A complex of a Ca-on-Hf substitution and a Ti-on-Hf substitution in baddeleyite-type HfO2 was studied in PBE0 (remark: the host may rearrange around Ca_Hf–Ti_Hf(0); the host may rearrange around Ca_Hf(0)), where its E_b (positive means attraction) for (Ca_Hf-Ti_Hf)^× from Ca_Hf^× + Ti_Hf^× equals 0.45 eV.